Computed values

| compound | case | functional | remark | result |
|---|---|---|---|---|
| a-InGaZnO₄ (low density, 5.24 g/cc) | interstitial H (charge 0; with a neutral H atom or a hole on O) | r2SCAN | not checked against measurements; a learned potential made the glass; such forms are almost never the stable ones; some sites ionize in HSE06 | σ of the entire EPR pattern (In, Ga and H hfs), avg. of 7 sites 21.0 mT; narrowest overall EPR linewidth (standard deviation) from In, Ga and H hyperfine interactions across 7 sites 14.7 mT; rms width of the whole ESR spectrum from In, Ga and H hyperfine splittings (largest of 7 sites) 36.0 mT; SD (1σ) of the rms width of the whole EPR hyperfine pattern (In, Ga and H nuclei, 7 sites) 6.9 mT |
| a-InGaZnO (In:Ga:Zn = 1:2:1) | O vacancy (charge +1; the missing O was bonded to 1 In, 1 Ga and 1 Zn; nearest metals In at 1.9 Å, Zn at 2.0 Å, Ga at 2.6 Å, Ga at 3.7 Å and Ga at 3.9 Å) | r2SCAN | not checked against measurements; a learned potential made the glass; this form is never the stable one in HSE06 | standard deviation of the full EPR spectrum due to In, Ga and H hyperfine splittings 580.2 mT; overall ESR hyperfine broadening from In, Ga and H nuclei (standard deviation σ, single dominant nucleus excluded) 2.7 mT; spin-density participation ratio normalised to a cell of about 170 atoms 0.025 |
| amorphous In-Ga-O with In:Ga = 1:1 | O vacancy (charge +1; the missing O was bonded to 1 In and 2 Ga; nearest metals Ga at 1.7 Å, Ga at 1.7 Å, In at 2.6 Å, In at 3.6 Å and In at 3.9 Å) | r2SCAN | not checked against measurements; a learned potential made the glass; this form is never the stable one in HSE06 | standard deviation of the full EPR spectrum due to In, Ga and H hyperfine splittings 60.6 mT; overall ESR hyperfine broadening from In, Ga and H nuclei (standard deviation σ, single dominant nucleus excluded) 29.2 mT; spin-density participation ratio normalised to a cell of about 180 atoms 0.043 |
| amorphous-phase Ga₂O₃ | O vacancy holding one H (charge 0; as H on metal; the missing O was bonded to 3 Ga; nearest metals Ga at 1.8 Å, Ga at 1.8 Å, Ga at 1.9 Å, Ga at 3.1 Å and Ga at 3.7 Å) | r2SCAN | not checked against measurements; a learned potential made the glass; this form is never the stable one in HSE06 | standard deviation of the full EPR spectrum due to In, Ga and H hyperfine splittings 99.7 mT; overall ESR hyperfine broadening from In, Ga and H nuclei (standard deviation σ, single dominant nucleus excluded) 10.7 mT; spin-density participation ratio normalised to a cell of about 180 atoms 0.029 |
| a-InGaZnO (In:Ga:Zn = 2:1:2) | O vacancy (charge +1; the missing O was bonded to 2 In and 1 Ga; nearest metals In at 1.7 Å, In at 2.1 Å, Ga at 2.1 Å, Ga at 3.2 Å and Zn at 3.4 Å) | r2SCAN | not checked against measurements; a learned potential made the glass; it may ionize in a larger cell; this form is never the stable one in HSE06 | standard deviation of the full EPR spectrum due to In, Ga and H hyperfine splittings 269.0 mT; overall ESR hyperfine broadening from In, Ga and H nuclei (standard deviation σ, single dominant nucleus excluded) 82.2 mT; spin-density participation ratio normalised to a cell of about 160 atoms 0.065 |